Computed values

According to HSE, Au on In's site in zinc-blende InP (F-43m) (neutral, 2 unpaired electrons) (remark: from a small supercell, whose images affect the defect strongly) has a d(Au–P) to the closest P atom of 2.46 Å, a k_stretch(Au–P) for the nearest P of 3.7 eV/Å², an interatomic distance r between Au and its 2nd–4th closest P atoms of 2.46 Å and an Au–P stretching force constant for the 2nd to 4th nearest P atoms of 3.1 eV/Å².